Calculated properties

| formula | space group | theory | distance to the next valence band of its spin [eV] |
|---|---|---|---|
| Rb3AgPu2S6 | C2/m | r2SCAN+rVV10 | 0.00 |
| Ac2NiO4 | I4/mmm | r2SCAN+U | 0.45 |
| Ba₂La₂Cu₂Ti₂O₁₁ | P4/mmm | r2SCAN | 0.00 |
| Bi₂ZnMnO₆ | R3 | r2SCAN+U | 0.02 |
| RaEuZr₂O₆ | P4/mmm | r2SCAN | 0.00 |
| Ca3Ni3PdO8 | R-3m | r2SCAN+U | 0.00 |
| La₃GdCu₂O₈ | P4mm | r2SCAN | 0.08 |
| RaMn(SO₄)₂ | C2/m | r2SCAN+U | 0.08 |
| KAuPuS₃ | Cmcm | r2SCAN+rVV10 | 0.23 |
| Na3Mn2InS6 | P-1 | r2SCAN | 0.32 |
| Mo₂Br₈Cl | C2/m | r2SCAN+U+rVV10 | 0.26 |
| CmHSe | P6̄m2 | r2SCAN | 0.51 |